First-principles data

We ran DFT-r2SCAN on distrontium stannate (space group P4_2/ncm, No. 138) and found that its volumetric mass density is 5.70 g/cm³, its formation energy with respect to competing phases is -11 meV atom⁻¹ and its atomisation energy per atom is 5.22 eV atom⁻¹.
When BaCaGe8H6La6Mg4Sc4 (space group P4mm, No. 99) is calculated with DFT-r2SCAN, the volumetric mass density is 4.95 g/cm³, the formation energy with respect to competing phases is 41 meV atom⁻¹, the atomisation energy per atom is 3.96 eV atom⁻¹ and the DOS at EF is 0.15 per eV per atom.
When the hafnium zirconium nitride Hf5Zr4N10 (space group P6_3/mmc, No. 194) is calculated with DFT-r2SCAN, the atomic volume is 12.0 Å³ per atom.
We ran r2SCANh on the copper zinc tantalum oxide CuZn7Ta16O48 (space group C2/m, No. 12) (remark: the magnetic order is undecided) and found that its largest atom-resolved magnetic moment is 0.77 Bohr magnetons and its saturation magnetisation μ_0M_s is 0.01 T.
When a (101) slab of sodium fluoride NaF2 (space group Pnnm, No. 58) is calculated with HSE06, as a correction to r2SCAN+rVV10, the HSE06 depth of the valence band maximum below the vacuum level is 9.66 eV and the HSE06 electron affinity of the most stable surface is 5.37 eV.
When Na2CuSbS4 (space group I-4) is calculated with DFT-r2SCAN, the shear modulus μ is 9 GPa and the elastic modulus (E) is 25 GPa.
When a (310) slab of praseodymium rhodium telluride Pr3RhTe4 (space group I-42d, No. 122) is calculated with r2SCAN+rVV10, the surface energy γ is 0.89 J/m².
When an Al3Ba6IrO15Sc2(0001) slab (space group P-6m2, No. 187) is calculated with DFT-r2SCAN, the surface energy γ is 1.23 J/m².